Simulation summary

Q: What does r2SCAN+rVV10 give for W-site-doped 2H-WSe2 (P63/mmc) with an atomic ratio Ti/(W + Ti) of 4.17% (6.7×10²⁰ cm⁻³) (bulk layered crystal, periodic array of neutral dopants, at the pristine r2SCAN+rVV10 lattice, dopant on a -6m2 site) (remark: not checked against measurements)?
A: The average bond length around Ti is 2.537 Å, the shift of Ti away from its nominal lattice site is 0.00 Å and the mean undoped-host bond length at the substitution site is 2.533 Å.